Computed values

PBE0-D3(BJ)//ωB97X-D3(BJ) predicts that Pt(CH3)2(cod) + Si2Cl6 → Pt(SiCl3)(CH3)(cod) + SiCl3CH3 in the gas phase (cod = 1,5-cyclooctadiene) (cod: 1,5-cyclooctadiene) (remark: not checked against measurements; part of the path wasn't followed, so the barrier may be higher) has a transition-state enthalpy at 298 K (relative to the separated reactants, singlet path, step 1 of 2) of 117.1 kJ/mol. PBE0-D3(BJ)//ωB97X-D3(BJ) gives the gas-phase ligand-exchange reaction MoO2(CH3)Cl + Al(CH3)3 → MoO2(CH3)2 + Al(CH3)2Cl (remark: not checked against measurements; the saddle lies below the separated products; part of the path wasn't followed, so the barrier may be higher) a transition-state enthalpy at 298 K (relative to the separated reactants, singlet path) of -44.9 kJ/mol. PBE0-D3(BJ)//ωB97X-D3(BJ) gives the homogeneous gas-phase protolytic reaction between Ta(OH)2I3 and H2O producing Ta(OH)3I2 and HI (remark: the same calculation in ωB97M-V missed its lab check on activation energies) a transition-state enthalpy at 298 K (relative to the separated reactants, singlet path, step 2 of 2) of -27.0 kJ/mol. PW6B95-D3(BJ)//ωB97X-D3(BJ) predicts that the gas-phase protolysis PtH(CH3)(cod) + H2 → PtH2(cod) + CH4 (cod: 1,5-cyclooctadiene) (remark: the same calculation in ωB97M-V missed its lab check on activation energies) has a transition-state enthalpy at 298 K (relative to the separated reactants, singlet path, step 1 of 2) of 92.7 kJ/mol. CCSD(T)//ωB97X-D3(BJ) gives the gas-phase reaction between VOCl3 and BCl3 yielding the addition product V(BCl2O)Cl4 (remark: not checked against measurements; its basis overbinds saddles with such heavy atoms, so the barrier is probably too low) a transition-state enthalpy at 298 K (relative to the separated reactants, singlet path, step 1 of 2) of 60.8 kJ/mol. r2SCAN-D4//ωB97X-D3(BJ) gives the gas-phase ligand exchange Ir(CH2CHCHCH2)Cp + AlCl3 → Ir(CH2CHCHCH2)Cl + AlCpCl2 (remark: not checked against measurements) a transition-state enthalpy at 298 K (relative to the separated reactants, singlet path, step 1 of 2) of 6.9 kJ/mol. PBE0-D3(BJ)//ωB97X-D3(BJ) gives the gas-phase ligand-exchange reaction IrCl(CO)3 + Si2H6 → IrH(CO)3 + SiH3SiH2Cl (remark: not checked against measurements) a transition-state enthalpy at 298 K (relative to the separated reactants, singlet path, step 1 of 2) of 17.8 kJ/mol. ωB97M-V//ωB97X-D3(BJ) gives the gas-phase ligand exchange TiBr4 + TiCl4 → TiBr3Cl + TiBrCl3 (remark: not checked against measurements) a transition-state enthalpy at 298 K (relative to the separated reactants, singlet path, step 1 of 2) of 14.4 kJ/mol. r2SCAN-D4//ωB97X-D3(BJ) gives the homogeneous gas-phase protolytic reaction between PtF5I and HI producing PtF4I2 and HF (remark: the same calculation in ωB97M-V missed its lab check on activation energies; a lower saddle may exist; one step's saddle wasn't found in DFT; strong spin-orbit coupling is left out) a transition-state enthalpy at 298 K (relative to the separated reactants, triplet path, step 2 of 2) of -102.9 kJ/mol. PW6B95-D3(BJ)//ωB97X-D3(BJ) predicts that the bimolecular gas-phase abstraction step GeH3 + HfI4 → GeH3I + HfI3 (remark: the same calculation in ωB97M-V missed its lab check on activation energies; the saddle lies below the separated products; part of the path wasn't followed, so the barrier may be higher; strong spin-orbit coupling is left out) has a transition-state enthalpy at 298 K (relative to the separated reactants, doublet path) of 35.1 kJ/mol. PBE0-D3(BJ)//ωB97X-D3(BJ) gives the gas-phase ligand-exchange reaction HfF4 + SnCl4 → HfClF3 + SnCl3F (remark: not checked against measurements) a transition-state enthalpy at 298 K (relative to the separated reactants, singlet path, step 1 of 2) of -5.3 kJ/mol. PBE0-D3(BJ)//ωB97X-D3(BJ) predicts that the gas-phase oxygen transfer Ir(hfac)(CO)2 + N2O → IrO(hfac)(CO)2 + N2 (hfac: hexafluoroacetylacetonate) (remark: the same calculation in ωB97M-V missed its lab check on activation energies; a far lower saddle may exist) has a transition-state enthalpy at 298 K (relative to the separated reactants, singlet path, step 2 of 2) of 194.7 kJ/mol.